DFT results

WTaSi4C6 [P3m1, No. 156] was studied in vdW-DF2 (remark: doubtful: it includes the strain energy of another functional's geometry), where its formation energy equals 0.04 eV per atom.
Within SevenNet-0 (machine-learned potential), ordered ZnS0.6Se0.4 [Cm, No. 8] is found to have a formation energy of -0.77 eV per atom.